cubic Ga4Ni8VZr3 (Pm-3m, cubic) | MGGAC | density of electronic states g(E) within roughly 0.4 eV on either side of the Fermi level: 0.659 states/eV per atom
1T-SiTe2 (P-3m1, trigonal), Au-for-Si substitution (Au_{Si}), 25% Au-doped | rVV10 | density of electronic states g(E) within roughly 0.4 eV on either side of the Fermi level: 0.541 states/eV per atom